Calculated properties

Q: What does r2SCAN and r2SCAN+rVV10 give for Cd1 Se2 Zn1 [No. 8] (remark: signs depend on the cell's orientation)?
A: The Pockels coefficient r$_{51}$ is -1.34 pm/V, the Pockels coefficient r$_{62}$ is 1.32 pm/V, the Pockels coefficient r$_{21}$ is 1.29 pm/V and the Pockels coefficient r$_{13}$ is -1.25 pm/V.

Q: What does r2SCAN give for Cs1 La1 O12 P4 [No. 4] (remark: signs depend on the cell's orientation)?
A: The Pockels coefficient r$_{52}$ is -0.10 pm/V and the Pockels coefficient r$_{61}$ is -0.09 pm/V.

Task: estimate the r2SCAN result for Na2ZnGe2S6 [Cc] (remark: signs depend on the cell's orientation).
Answer: Pockels coefficient r$_{62}$ 1.55 pm/V, Pockels coefficient r$_{21}$ 1.54 pm/V, Pockels coefficient r$_{11}$ 1.11 pm/V, Pockels coefficient r$_{13}$ -0.86 pm/V, Pockels coefficient r$_{51}$ -0.81 pm/V and Pockels coefficient r$_{53}$ -0.56 pm/V

Q: What does r2SCAN give for Cl2 H12 Sr7 [No. 174] (remark: signs depend on the cell's orientation)?
A: The Pockels coefficient r$_{11}$ is -0.22 pm/V and the Pockels coefficient r$_{22}$ is -0.04 pm/V.

Task: estimate the r2SCAN result for NaP [P212121] (remark: signs depend on the cell's orientation).
Answer: Pockels coefficient r$_{41}$ 2.65 pm/V, Pockels coefficient r$_{63}$ 1.52 pm/V and Pockels coefficient r$_{52}$ 1.22 pm/V

Q: What does r2SCAN give for alpha-Al$_{4}$SiC$_{4}$ (remark: signs depend on the cell's orientation)?
A: The Pockels coefficient r$_{33}$ is 1.02 pm/V, the Pockels coefficient r$_{13}$ is 0.36 pm/V and the Pockels coefficient r$_{51}$ is 0.20 pm/V.

Task: estimate the r2SCAN result for SrCaZnAsP [Cmc21] (remark: signs depend on the cell's orientation).
Answer: Pockels coefficient r$_{23}$ -0.86 pm/V, Pockels coefficient r$_{13}$ -0.52 pm/V, Pockels coefficient r$_{33}$ 0.40 pm/V, Pockels coefficient r$_{42}$ -0.17 pm/V and Pockels coefficient r$_{51}$ -0.01 pm/V

Task: estimate the r2SCAN result for Ag1 B3 Ba1 S6 [No. 9] (remark: signs depend on the cell's orientation).
Answer: Pockels coefficient r$_{42}$ 0.66 pm/V, Pockels coefficient r$_{13}$ 0.48 pm/V, Pockels coefficient r$_{31}$ 0.09 pm/V and Pockels coefficient r$_{53}$ -0.03 pm/V

Task: estimate the r2SCAN result for Al1 Na1 P2 S6 [No. 43] (remark: signs depend on the cell's orientation).
Answer: Pockels coefficient r$_{13}$ 0.96 pm/V, Pockels coefficient r$_{33}$ -0.90 pm/V, Pockels coefficient r$_{23}$ 0.66 pm/V, Pockels coefficient r$_{51}$ 0.62 pm/V and Pockels coefficient r$_{42}$ -0.05 pm/V

Task: estimate the r2SCAN and r2SCAN+rVV10 result for InSbS [Cm] (remark: signs depend on the cell's orientation).
Answer: Pockels coefficient r$_{53}$ 0.86 pm/V, Pockels coefficient r$_{11}$ -0.79 pm/V, Pockels coefficient r$_{62}$ -0.62 pm/V and Pockels coefficient r$_{31}$ 0.14 pm/V

Q: What does r2SCAN and r2SCAN+rVV10 give for SbBO3 [Cc] (remark: signs depend on the cell's orientation)?
A: The Pockels coefficient r$_{62}$ is -0.88 pm/V, the Pockels coefficient r$_{53}$ is -0.51 pm/V, the Pockels coefficient r$_{31}$ is 0.24 pm/V and the Pockels coefficient r$_{11}$ is 0.12 pm/V.

Task: estimate the r2SCAN and r2SCAN+rVV10 result for AgInSiSe4 [I-4] (remark: signs depend on the cell's orientation).
Answer: Pockels coefficient r$_{41}$ -3.97 pm/V, Pockels coefficient r$_{63}$ -3.74 pm/V, Pockels coefficient r$_{13}$ 2.05 pm/V and Pockels coefficient r$_{51}$ 1.97 pm/V

Task: estimate the r2SCAN result for ZnAl10O16 [R3m] (remark: signs depend on the cell's orientation).
Answer: Pockels coefficient r$_{33}$ 0.24 pm/V, Pockels coefficient r$_{22}$ -0.07 pm/V, Pockels coefficient r$_{13}$ -0.04 pm/V and Pockels coefficient r$_{51}$ 0.00 pm/V

Q: What does r2SCAN and r2SCAN+rVV10 give for Al2GeTe4 [I-4] (remark: signs depend on the cell's orientation)?
A: The Pockels coefficient r$_{51}$ is -1.67 pm/V, the Pockels coefficient r$_{41}$ is -1.35 pm/V, the Pockels coefficient r$_{13}$ is -1.03 pm/V and the Pockels coefficient r$_{63}$ is 0.62 pm/V.

Task: estimate the r2SCAN result for SrAgInF6 [P42nm] (remark: signs depend on the cell's orientation).
Answer: Pockels coefficient r$_{13}$ 0.41 pm/V, Pockels coefficient r$_{33}$ -0.23 pm/V and Pockels coefficient r$_{51}$ -0.05 pm/V

Task: estimate the r2SCAN result for B1 Cu1 S1 Se1 [No. 24] (remark: signs depend on the cell's orientation).
Answer: Pockels coefficient r$_{41}$ 1.05 pm/V, Pockels coefficient r$_{52}$ 0.66 pm/V and Pockels coefficient r$_{63}$ 0.51 pm/V

Task: estimate the r2SCAN result for F3 Nb1 O1 [No. 19] (remark: signs depend on the cell's orientation).
Answer: Pockels coefficient r$_{63}$ 2.57 pm/V, Pockels coefficient r$_{52}$ 1.45 pm/V and Pockels coefficient r$_{41}$ 1.15 pm/V

Q: What does r2SCAN give for Nd(HCO$_{2}$)$_{3}$ [No. 160] (remark: signs depend on the cell's orientation)?
A: The Pockels coefficient r$_{22}$ is -2.67 pm/V, the Pockels coefficient r$_{51}$ is -1.81 pm/V, the Pockels coefficient r$_{33}$ is 1.11 pm/V and the Pockels coefficient r$_{13}$ is -0.74 pm/V.

Task: estimate the r2SCAN result for Cl1 O4 Pb1 Re1 [No. 31] (remark: signs depend on the cell's orientation).
Answer: Pockels coefficient r$_{51}$ 10.1 pm/V, Pockels coefficient r$_{33}$ 6.55 pm/V, Pockels coefficient r$_{42}$ 2.68 pm/V, Pockels coefficient r$_{23}$ 2.37 pm/V and Pockels coefficient r$_{13}$ 1.47 pm/V

Q: What does r2SCAN and r2SCAN+rVV10 give for B1 N1 [No. 42] (remark: signs depend on the cell's orientation)?
A: The Pockels coefficient r$_{33}$ is -4.20 pm/V, the Pockels coefficient r$_{13}$ is 4.13 pm/V, the Pockels coefficient r$_{51}$ is 4.11 pm/V, the Pockels coefficient r$_{23}$ is 1.27 pm/V and the Pockels coefficient r$_{42}$ is 0.74 pm/V.

Task: estimate the r2SCAN result for ZnO [P63mc] (remark: signs depend on the cell's orientation).
Answer: Pockels coefficient r$_{33}$ 4.25 pm/V, Pockels coefficient r$_{13}$ -2.14 pm/V and Pockels coefficient r$_{51}$ -1.95 pm/V

Q: What does r2SCAN give for Cu2 K1 Nb1 S4 [No. 40] (remark: signs depend on the cell's orientation)?
A: The Pockels coefficient r$_{51}$ is -2.35 pm/V, the Pockels coefficient r$_{42}$ is 1.24 pm/V, the Pockels coefficient r$_{13}$ is -1.18 pm/V, the Pockels coefficient r$_{23}$ is 1.13 pm/V and the Pockels coefficient r$_{33}$ is 1.05 pm/V.

Q: What does r2SCAN and r2SCAN+U give for CoInTeO6 [P312] (remark: signs depend on the cell's orientation)?
A: The Pockels coefficient r$_{22}$ is 1.02 pm/V and the Pockels coefficient r$_{41}$ is -0.19 pm/V.

Q: What does r2SCAN and r2SCAN+rVV10 give for P-phase Cu$_{2}$MoS$_{4}$ (remark: signs depend on the cell's orientation)?
A: The Pockels coefficient r$_{41}$ is -1.24 pm/V and the Pockels coefficient r$_{63}$ is -0.58 pm/V.